DFT results

- YGe2TaO8 (I-4m2, tetragonal): DFT-LDA directional harmonic mean hole mass ⟨1/mh*⟩⁻¹ 2.553 m₀
- AgNaS (P4/nmm, tetragonal): r2SCAN0 calculated Eg (direct) 2.272 eV